DFT results

K4AuCuAsP (space group Cm, monoclinic) by r2SCAN -> mean distance from As to its 2 nearest neighbours 2.427 Å, mean distance from P to its 2 nearest neighbours 2.310 Å
Cd4As5P3 (space group P1) by HSE06 -> mean distance from As to its 2 nearest neighbours 2.350 Å